Simulation summary

| crystal | space group | case | theory | remark | distance from the P atom to its nearest neighbour, As (charge +1) [Å] |
|---|---|---|---|---|---|
| orthorhombic GeAsSe | Pnna, no. 52 | interstitial phosphorus atom (Pᵢ) | hybrid DFT (HSE06) | the guest may have taken a host atom's site | 2.34 |